Simulation summary

When rock-salt MgO with 4 Ga for Mg and 2 Mg vacancies per 16 formula units (lowest-energy configuration in the search, zero-stress geometry, symmetry C2/m) is calculated with r²SCAN+rVV10 (remark: not checked against measurements), the average bond length at the Mg sites is 2.087 Å, the shortest Mg bond length is 1.968 Å, the effective coordination number (ECN) of magnesium is 5.9, the largest Mg displacement magnitude u_max from ideal positions is 0.13 Å, the average bond length at the Ga sites is 1.992 Å and the shortest Ga bond length is 1.858 Å.